First-principles data

DFT (PBEsol) predicts that the band of the antisymmetric O-C stretch of CH bonded to two O (one mode per cell) at the reacting site after the step O-HfCl3* + HCOOH → O-HfCl2(O2CH)* + HCl (earlier: HfCl4 binds at O-H and loses Cl as HCl) on α-cristobalite SiO2(101) with 4.9 single silanols per nm² (1.6 nm² cell) (remark: not checked against measurements; another conformer than in r2SCAN+rVV10; the product may have lower forms) has a per-cell infrared absorption intensity for light polarized normal to the surface of 66 km/mol.